Simulation summary

AuGaSSe (Cm, No. 8), +1% biaxial strain in the (001) plane; PBE+D3(BJ); mean Fermi velocity: 2.855 10⁵ m/s; energy relative to the unstrained cell: 1.664 meV/atom; mean in-plane stress, positive in tension: 1.303 GPa
ordered Hf<sub>0.5</sub>Ti<sub>0.5</sub>C (Cmmm, No. 65); LDA (remark: doubtful); mean Fermi velocity: 5.669 10⁵ m/s
Ni-Zn-In compound NiZnIn2 (P-3m1); TPSS (remark: doubtful); mean Fermi velocity: 8.141 10⁵ m/s
HfMoN<sub>2</sub> (P-3m1, No. 164); PBE+SOC; mean Fermi velocity: 3.538 10⁵ m/s